Calculated properties

Compound & System & Functional & Remark & I 5p character of the orbital vacated on vertical ionization [%] & Ge 4s character of the orbital vacated on vertical ionization [%] & Ge 4p character of the orbital vacated on vertical ionization [%] & O 2p character of the orbital vacated on vertical ionization [%] \\
\hline
gaseous GeOI & name: iodooxogermanium & ωB97M-V//ωB97X-D3(BJ) & spin-contaminated & 47 & 22 & 16 & 11 \\